Simulation summary

crystal	space group	functional	V/N [Å³/atom]
NbHfS3	C2/m	r2SCAN	19
PrSr2SbO6	P2_1/c	r2SCAN	15
TlBH4	F-43m	r²SCAN+rVV10	13
Ti2LiCO2	P6_3/mmc	r2SCAN	10